NiPtCo₅Fe₅ in Imm2 (ε_biax = -1% in the (001) plane) was studied in MACE-MPA-0 (machine-learned potential), where its volume equals 12.0 A^3/atom.